## Hf$_{0.75}$Zr$_{0.25}$O$_{2}$ in the monoclinic P21/c structure with 1.56% O-site vacancies, uncompensated, stress-free, one quasi-random Hf24Zr8O63 cell
DFT-LDA results
remark: not checked against measurements
pseudocubic lattice parameter, shortest axis: 5.055 Å
intermediate pseudocubic lattice constant: 5.155 Å
longest pseudocubic lattice constant: 5.210 Å

## amorphous In-Zn-O with In:Zn = 1:2, 12 O atoms (those within 4 Å of the defect) at an O vacancy (charge 0; the missing O was bonded to 1 In and 3 Zn; nearest metals In at 1.3 Å, Zn at 1.7 Å, Zn at 2.4 Å, Zn at 2.6 Å and Zn at 3.5 Å)
r²SCAN results
remark: not checked against measurements; a learned potential made the glass
average initial-state O 1s core-level binding energy shift relative to the same atoms in the defect-free structure: 0.06 eV

## copper (Cu) (Fm-3m), N bound to a monovacancy, N next to 5 Cu, including the vacancy's formation, N taken from NH3 with release of H2
PBEsol on rescaled r2SCAN geometries results
remark: not checked against measurements
dissolution energy neglecting zero-point vibrations: 3.97 eV
ΔE$_{sol}$ (with r2SCAN ZPE correction): 3.54 eV

## a-InGaZnO$_{4}$ at a low density of 5.53 g/cm³, O atom (bonded to 2 In and 1 Ga; 3.16 Å from the defect) at interstitial H (charge -1; as a hydroxyl; nearest metals Zn at 2.3 Å, In at 2.5 Å, In at 2.6 Å, In at 3.0 Å and Ga at 3.5 Å)
LAK on r2SCAN geometries results
remark: such values missed their lab check; a learned potential made the glass; metals trap two of the electrons, and in HSE06 such forms are almost never as stable as charge +1; includes a lasting rearrangement of the glass
¹⁷O NMR quadrupolar coupling parameter C_Q: 3.94 MHz

## 4H-silicon carbide, P-vacancy pair ($\mathrm{P_{Si}}$–$\mathrm{Va_{C}}$), 4H polytype, charge 0, spin 1/2, on the quasi-cubic site of C and the quasi-cubic site of Si, about Cs symmetry, nucleus: P with 3 C at 1.85 to 1.86 Å, part of the defect, 3.13 Å from the atom with the most spin
HSE results
remark: the isotropic part lacks core polarization
isotropic ³¹P hyperfine coupling constant: -21.8 MHz
³¹P dipolar HFC A$_{dip}$ (A∥ = A$_{iso}$ + 2A_dip): -4.72 MHz

## C at the (11-24)[1-100] symmetric tilt grain boundary in hcp Ru, interstitial, 1.55 solute atoms per nm²
r2SCAN + Landauer transport results
remark: this method missed its lab check on pure metals' clean boundaries; may not be converged
segregation-induced change in GB specific resistance: -0.095 fΩ m²
AR: 0.648 fΩ m²
electron reflection coefficient R (mean): 53.3 %
Landauer conductance divided by cross-sectional area: 0.8225 ×10¹⁵ S/m²

## rs-Al$_{0.75}$Sc$_{0.25}$N with 25 cation% Ga, stress-free, one quasi-random Al24Sc12Ga12N48 cell
HSE06 on r2SCAN+rVV10 geometries results
remark: this method missed its lab check
calculated VBM–CBM gap (counting any defect levels): 3.3 eV

## bare RuAl(110), surface Ru atom (bonded to 6 Al and 4 Ru, and to B and Cl of the adsorbate; 0.1 Å above the adsorbate-free surface's top heavy atom; one of 2 alike) beside reacted BCl3 (split into BCl2 (on Ru) and Cl (on Al and Ru)), coverage 1.00 per nm²
PBEsol ΔSCF on r2SCAN+rVV10 geometries results
remark: its lab check passed, but had no case like this; other products may be lower
ruthenium 3d5/2 core-electron binding energy shift (ΔCEBE) from the same level in the substrate: 0.25 eV

## the aqueous reaction H3PO4 + Si(OH)(SiH3)3 → H2O + Si(SiH3)3(OP(O)(OH)2), undissociated molecules at 1 mol/L in pure water, no explicit solvent
PBE0-D3(BJ)/SMD//B3LYP-D4 results
remark: checked against only a few measurements
G(products) − G(reactants) at 25 °C: 0.4 kJ/mol

## substitutional nitrogen impurity (N_O) in an amorphous oxide of In and Zn in the atomic ratio 2:1, at an O site originally bonded to In at 2.09 Å, In at 2.22 Å, In at 2.25 Å, Zn at 2.47 Å, Fermi level at the conduction band minimum, against ½N2 and ½O2
DD-PBE0 results
remark: a learned potential made the glass; not checked against measurements, and a related check on crystals missed; one site in one model; includes a lasting rearrangement of the glass
defect formation energy E^f[X^q] for q = -1: 3.48 eV

## a-InGaZnO (In:Ga:Zn = 2:1:2) with one O atom replaced by F, at an O site originally bonded to Zn at 2.03 Å, Zn at 2.08 Å, In at 2.11 Å, In at 2.25 Å
r²SCAN results
remark: a learned potential made the glass; not checked against measurements; one site in one model; includes a lasting rearrangement of the glass
reaction energy ΔE for V_O (charge 0) + ½F$_{2}$ → filled site (charge +1) with E$_{F}$ at the conduction band minimum (negative if favourable): -4.86 eV
reaction energy ΔE for V_O (charge +2) + ½F$_{2}$ → filled site (charge +1) with E$_{F}$ at the conduction band minimum (negative if favourable): -3.99 eV

## amorphous Ga-Zn oxide (Ga:Zn = 2:1), 12 O atoms (those within 4 Å of the defect) at an O vacancy holding one H (charge +1; as H on metal; the missing O was bonded to 2 Ga and 1 Zn; nearest metals Ga at 1.8 Å, Zn at 2.2 Å, Ga at 2.8 Å, Ga at 3.1 Å and Ga at 3.3 Å)
r²SCAN results
remark: not checked against measurements; a learned potential made the glass; without the cell's charged background, about 0.2 eV higher per unit of positive charge
average initial-state O 1s core-level binding energy shift relative to the same atoms in the defect-free structure: -0.05 eV